{"compound": "GaInN2", "space_group": "P-4m2", "method": "DFT-PBE", "bulk modulus B_0 [GPa]": 143}
{"compound": "As3Ga6NP2", "space_group": "P31m", "method": "DFT-PBE", "bulk modulus B_0 [GPa]": 75}
{"compound": "Al5AsP4", "space_group": "R3m", "method": "DFT (LDA)", "bulk modulus B_0 [GPa]": 87}
{"compound": "zinc-blende CdTe", "space_group": "F-43m", "experiment": "bulk modulus 42 GPa (cubic ZnS type, mean cation polyhedral modulus, equals crystal's by symmetry)", "method": "DFT-PBE", "bulk modulus B_0 [GPa]": 35}
{"compound": "P8Th3Y", "space_group": "Pm", "method": "PET-OMat-S (machine-learned potential)", "bulk modulus B_0 [GPa]": 94}
{"compound": "YSi2TaO8", "space_group": "I-4m2", "method": "MACE-MPA-0 (machine-learned potential)", "bulk modulus B_0 [GPa]": 194}
{"compound": "MgO2Zn", "space_group": "P4/mmm", "method": "rigid-ion Morse (force field)", "bulk modulus B_0 [GPa]": 178}
{"compound": "Al3As3InSb", "space_group": "Cm", "method": "MACE-MPA-0 (machine-learned potential)", "bulk modulus B_0 [GPa]": 62}
{"compound": "AlInP2", "space_group": "P-4m2", "method": "GFN1-xTB (tight binding)", "bulk modulus B_0 [GPa]": 70}
{"compound": "GeNiRuSi", "space_group": "P2_1", "method": "PET-OMat-S (machine-learned potential)", "bulk modulus B_0 [GPa]": 176}
{"compound": "Ge2Mg3O8Zn", "space_group": "P-3m1", "method": "rigid-ion Morse (force field)", "bulk modulus B_0 [GPa]": 107}
{"compound": "AgI", "space_group": "F-43m", "experiment": "bulk modulus 24.3 GPa (zincblende)", "method": "WC", "bulk modulus B_0 [GPa]": 37}
{"compound": "SnGeSe3S", "space_group": "P1", "method": "PET-OMat-S (machine-learned potential)", "bulk modulus B_0 [GPa]": 12}
{"compound": "Rb2K2OBr2", "space_group": "Imm2", "method": "DFT-PBE", "bulk modulus B_0 [GPa]": 14}
{"compound": "C2NbTa3", "space_group": "P2/m", "method": "PET-OMat-S (machine-learned potential)", "bulk modulus B_0 [GPa]": 226}
{"compound": "Pb2GeSi3C6", "space_group": "P31m", "method": "DFT-PBEsol", "bulk modulus B_0 [GPa]": 166}